Simulation summary

perovskite HfCdO3, start: r²SCAN by GW (G₀W₀@r²SCAN) -> calculated energy gap 4.29 eV
GaTeI (P21/c, no. 14) by r²SCAN+D4 -> heat of formation -0.50 eV atom⁻¹
TlCoO2(OH)2 (Pc) by the RPA on parting layers (on PBEsol's orbitals, with r²SCAN+rVV10's spacing and relaxation) -> E_exf (RPA) 59.5 meV Å⁻²
Sn13Ge4 (Fd-3m, no. 227) by DFT (r2SCAN) -> theoretical density 4.83 g/cm^3, signed distance to the hull of all other phases (positive above) 55 meV per atom, energy of cohesion 3.32 eV atom⁻¹
SnAl2S4 (I422, no. 97) by DD-r²SCANH with spin-orbit coupling -> calculated energy gap 2.46 eV
(310)-oriented V2CuO6 surface (Pbcn, no. 60), slab: large by the study of adsorption in HSE06 (starting from r²SCAN's structures) -> adsorption energy E_ads of OH calculated with the HSE06 hybrid functional 2.08 eV
(01-11)-oriented CdSr2S3 surface (P-3m1, no. 164) by r²SCAN+rVV10 -> γ_surf 0.72 J/m^2
RbKHfO4 (P21/c, no. 14) by hybrid DFT (HSE06) -> calculated minimum direct energy gap 5.47 eV, calculated energy gap including spin-orbit interaction 5.46 eV
MgCu2I4 (I-42m, no. 121) by hybrid DFT (HSE06) -> calculated energy gap 3.41 eV
(10-2)-oriented IrBaAs2 surface (P21/m, no. 11) by DFT (r2SCAN) -> γ_surf 0.60 J/m^2
(01-11)-oriented Al2Pt2Mg surface (P-3m1, no. 164) by the study of adsorption in HSE06 (starting from r²SCAN's structures) -> HSE06-calculated hydrogen adsorption energy ΔE_H -0.43 eV
HgRbBr3 (P4/mmm, no. 123) by r²SCAN+rVV10 -> shear modulus μ 11 GPa, Young's modulus 29 GPa
Co2CaGe2 (I4/mmm, no. 139) by DFT (r2SCAN) -> atomic volume 16.0 Å³ per atom
Pb2Sr7B2N4 (P4/nmm, no. 129) by r²SCAN+rVV10 -> magnetization M 0.00 μB/atom
CuF3 (Fd-3m, no. 227) by r²SCAN+U -> maximum local magnetic moment 1.21 Bohr magnetons, volume magnetization μ_0M 0.00 T, energy change from FM to the most stable non-FM ordering -87 meV per magnetic atom
Ag2CsTe2 (P4/nmm, no. 129) by DFT (r2SCAN) -> theoretical density 6.60 g/cm^3, signed distance to the hull of all other phases (positive above) 47 meV per atom, DOS(E_F) 0.18 per eV per atom
Ni3B4 (Immm), (121) surface, no spin by DFT-PBEsol -> γ_surf 1.34 J/m^2
GaAlB2O6 (Cc, no. 9) by hybrid DFT (HSE06) -> calculated minimum direct energy gap 6.17 eV, calculated energy gap including spin-orbit interaction 6.17 eV
MgY2SiO6 (P21/c, no. 14) by DFT (r2SCAN) -> heat of formation -3.46 eV atom⁻¹
TaSe2 (R-3m, no. 166) by r²SCAN+D4 -> shear modulus μ 26 GPa, Young's modulus 63 GPa
(010)-oriented NO2IrF6 surface (Cmmm, no. 65) by DFT (r2SCAN) (remark: on (010), nearest to F and N) -> kinetic barrier to dissociative adsorption of H2 gas with the r2SCAN meta-GGA 1.07 eV, H2 dissociation TS energy (r2SCAN) 1.07 eV
(001)-oriented ScB2C surface (P42/mbc, no. 135) by the study of adsorption in HSE06+D4 (starting from r²SCAN's structures) -> H adsorption energy (HSE06+D4) -1.23 eV, ΔE_ads(CO) at the HSE06-D4 level -2.95 eV, ΔΔE_ads(H − CO) with the D4-corrected HSE06 hybrid functional 1.72 eV
(2-1-13)-oriented Ta5C3N3 surface (P-31m, no. 162) by DFT (r2SCAN) -> γ_surf 2.02 J/m^2
HgMg3S2Cl4 (C2/m, no. 12) by DFT (r2SCAN) -> atomic volume 25.6 Å³ per atom